OH-terminated α-cristobalite SiO2(101) with 4.9 OH nm⁻² as single silanols, reaction O-SiH2(NHtBu)* + NH2 → O-SiH(NHtBu)* + NH3 (hydrogen abstraction by a radical; following O-H* + SiH2(NHtBu)2 → O-SiH2(NHtBu)* + tBuNH2; the grafted Si is bonded to one O of the surface), 1.63 nm² supercell
functional: r2SCAN+rVV10
remark: not checked against measurements
reaction energy after byproduct desorption, relative to the separated reactants: -0.77 eV
relative energy of the adsorbed product state before desorption (separated reactants = 0): -1.43 eV
gaseous product desorption energy: 0.66 eV